r²SCAN+rVV10//rev-vdW-DF2 predicts that an adlayer of iPr-dad on Co/Si-terminated CoSi2(110) (1.62 nm² cell, iPr-dad: 1,4-diisopropyl-1,4-diazabutadiene) (remark: not checked against measurements) has a mean adsorption energy per adsorbate (negative if bound) (0.6 per nm²) of -3.12 eV, a mean adsorption energy per adsorbate (negative if bound) (1.2 per nm²) of -3.11 eV, a mean adsorption energy per adsorbate (negative if bound) (1.9 per nm²) of -2.72 eV and a mean adsorption energy per adsorbate (negative if bound) (2.5 per nm²) of -2.01 eV. RPBE ΔSCF on r²SCAN+rVV10 geometries gives a C atom (bonded to 3 H and C) of intact adsorbed RuCpEt(CO)2 on adsorbate-free Mo(110) (surface coverage 0.89 nm⁻²) (remark: its lab check passed, but had no case like this) a core-level C 1s binding energy (from the Fermi level, calibrated to one measured line) of 284.64 eV.